First-principles data

Compound  Symmetry  Functional  Remark  ω_max(Γ) [cm-1]
C18H18Br2N2O2  P-1  PET-MAD-S 1.6+D3(BJ) (machine-learned potential)  without LO-TO splitting  3430